Simulation summary

Q: What does r²SCAN+D3(BJ) give for S8TaV2W (Pmm2) (nonmagnetic calculation)?
A: The theoretical energy band gap is 0.00 eV.

Task: estimate the r²SCAN+SOC result for BiLa2Te (Fddd).
Answer: theoretical energy band gap 0.00 eV

Task: estimate the optPBE-vdW result for Hg4STe4Zn (Imm2).
Answer: theoretical energy band gap 0.00 eV

Task: estimate the hybrid DFT (HSE06) result for Al6As7B (R3m).
Answer: theoretical energy band gap 1.12 eV